First-principles data

At the GGA-PBEsol level, TiPtCoCu in Pmmm, no. 47 shows a theoretical band gap of 0.00 eV.
At the LDA level, TiNi₄Au in F-43m, no. 216 shows a theoretical band gap of 0.00 eV.
According to r²SCAN, CaZrSiGeO₇ in P1, no. 1 has a theoretical band gap of 5.21 eV.
According to r2SCAN0, Sr₆CTeCl₆ in P4/mmm, no. 123 (remark: doubtful) has a theoretical band gap of 0.50 eV.